Simulation summary

We ran PET-OMat-S (machine-learned potential) on monoclinic Sc4AlGa3 [Cm] (remark: doubtful: the cell and its end members may not have kept one structure) and found that its excess enthalpy over a mechanical mixture of Cmcm ScGa and Cmcm ScAl is 17.59 meV/atom.